When substitutional Zn on the Mn site in cubic Mg1 Mn1 (Pm-3m) (site fraction 1/16) is calculated with optB88-vdW (remark: doubtful: it includes the strain energy of another functional's geometry), the substitution energy is -0.67 eV.

When MoAlB MAB phase is calculated with r2SCAN, the density of states within about 0.4 eV of the Fermi level is 0.209 states/eV per atom.

We ran PBEsol on rhombohedral Al1 Bi2 Mn1 O6 (R3) and found that its energy of formation is -1.77 eV/atom.

We ran HSE06 on a neutral Al-on-As antisite defect (site 1 of 4) in monoclinic Al8 As7 Sb1 (C2) (supercell of 32 atoms) (remark: doubtful: the moment doesn't fit the electron count, so bands are partly filled on this k-mesh) and found that its calculated widest gap near the Fermi level is 0.320 eV, its calculated gap between filled and empty levels is 0.000 eV, its net spin moment of the cell is 1 μB and its largest spin moment on one atom is 0.080 μB.

We ran RPBE on a pyrite platinum diphosphide(001) slab (thickness t = 5.7 Å) and found that its calculated band gap is 0.54 eV.

When a monoclinic indium germanate(110) slab (thickness t = 15.7 Å) is calculated with MACE-MPA-0 (machine-learned potential), the surface energy is 0.75 J/m2.

We ran SevenNet-l3i5+D3(BJ) (machine-learned potential) on a two-dimensional (2D) nanosheet of triclinic Br2 Nb1 S2 (P-1) (2L) and found that its cleavage energy is 0.28 J/m2.

We ran r2SCAN+D3(BJ) on orthorhombic H4 Hf1 Zr1 (Imma) and found that its density of states within about 0.4 eV of the Fermi level is 0.199 states/eV per atom.

We ran PBEsol on a monoclinic Al5 As6 In1(010) slab (Cm) (thickness t = 12.2 Å) and found that its surface energy is 0.81 J/m2.

We ran PBEsol on a monoclinic Ge4 Sn1 Te5(010) slab (Cm) (thickness t = 8.4 Å) and found that its ionization energy is 4.56 eV.

When InAlGa2O6 (R3) is calculated with PBE+D3(BJ) (remark: doubtful: it includes the strain energy of another functional's geometry), the energy of mixing from InGa3O6 and InAl3O6 in the R3 structure is 4.586 meV/atom.

When a two-dimensional (2D) nanosheet of rhombohedral Bi2 Ge1 Te4 (R-3m) (2L) is calculated with optB86b-vdW, the cleavage energy is 0.38 J/m2.